compound	symmetry	system	functional	remark	E_form [eV]
W2SSeTe2	P3m1	neutral sulfur on the selenium site, relative to the pure elements, supercell of 24 atoms	MACE-MPA-0 (machine-learned potential)	doubtful: it includes the strain energy of another functional's geometry	-0.25
Ga7As5Sb2	Cm	neutral antimony vacancy defect (site 2 of 2), relative to the pure elements, supercell of 42 atoms	r2SCAN	-	2.59
MgSc2InN	P4/mmm	neutral indium vacancy defect, relative to the pure elements, supercell of 30 atoms	WC	doubtful: it includes the strain energy of another functional's geometry	3.36
Ge3Si5	I-42m	neutral silicon vacancy defect (next to 3 Ge and 1 Si), 64-atom supercell, Ge-rich conditions	PBEsol	doubtful	2.91
Ir2Rh9Pt	P4/mmm	neutral hydrogen interstitial, relative to the pure elements, supercell of 48 atoms	BLYP	doubtful: it includes the strain energy of another functional's geometry	0.70
Hf6NbC4N3	Cm	neutral hafnium vacancy defect (site 4 of 6), relative to the pure elements, supercell of 42 atoms	HSE06	doubtful: it includes the strain energy of another functional's geometry	9.17
Ti2Ta5Nb	I4/mmm	neutral tantalum on the titanium site, relative to the pure elements, supercell of 32 atoms	r2SCAN	-	-0.22
ScInAl2N4	P3m1	neutral N vacancy (next to 3 Al and 1 In), 32-atom cell, from the pure elements	SevenNet-0 (machine-learned potential)	-	3.62
LuPd2Si2	I4/mmm	neutral palladium self-interstitial, relative to the pure elements, supercell of 25 atoms	PET-OMAD-S (machine-learned potential)	-	1.06
In2Ga2PAs3	P3m1	neutral In vacancy (next to 4 As), 32-atom cell, from the pure elements	mBEEF	doubtful: it includes the strain energy of another functional's geometry	3.23
LaMn2BSi2	P4/mmm	neutral Si-on-Mn antisite, 24-atom cell, from the pure elements	r2SCAN+rVV10	-	2.11
TiMnO4	Cccm	neutral manganese vacancy defect, relative to the pure elements, supercell of 36 atoms	PBEsol	-	6.70
IrPdZnSn	I-4m2	neutral zinc on the iridium site, relative to the pure elements, supercell of 32 atoms	rev-vdW-DF2	doubtful: it includes the strain energy of another functional's geometry	1.08
Ta13Mo3	Amm2	neutral tantalum vacancy defect (site 5 of 7), 32-atom supercell, Ta-rich conditions	AM05	doubtful: it includes the strain energy of another functional's geometry	4.04
Ga3BAs4	P3m1	neutral hydrogen interstitial, relative to the pure elements, supercell of 32 atoms	WC	doubtful: it includes the strain energy of another functional's geometry	0.21
Au2Ag	Pnma	neutral gold vacancy defect (site 2 of 2), 24-atom supercell, Au-rich conditions	LDA	doubtful: it includes the strain energy of another functional's geometry	1.21
Ca2BiAs	P4/mmm	neutral Bi-on-As antisite, 32-atom cell, from the pure elements	PET-MAD-S 1.6 (machine-learned potential)	-	0.80
ZrPtSe2Te2	P-3m1	neutral tellurium self-interstitial, relative to the pure elements, supercell of 24 atoms	r2SCAN	doubtful: it includes the strain energy of another functional's geometry	2.87
Cs4NiAs2	R-3m	neutral cesium vacancy defect (4-fold site), relative to the pure elements, supercell of 28 atoms	WC	-	1.79
In2PAs	Pmm2	neutral In vacancy (site 1 of 5), 32-atom cell, from the pure elements	WC	doubtful: it includes the strain energy of another functional's geometry	3.05
Mg5PdAl	P4/mmm	neutral aluminum vacancy defect, relative to the pure elements, supercell of 56 atoms	LDA	doubtful: it includes the strain energy of another functional's geometry	0.84
MgY3Sc3Se8	R-3m	neutral scandium on the selenium site (5-fold site), relative to the pure elements, supercell of 30 atoms	HSE06	doubtful: it includes the strain energy of another functional's geometry	4.14
V4W3	I4/mmm	neutral tungsten vacancy defect (14-fold site), 35-atom supercell, V-rich conditions	r2SCAN	-	3.66
In2PSb	P1	neutral indium vacancy defect (site 2 of 4), relative to the pure elements, supercell of 32 atoms	r2SCAN	-	2.88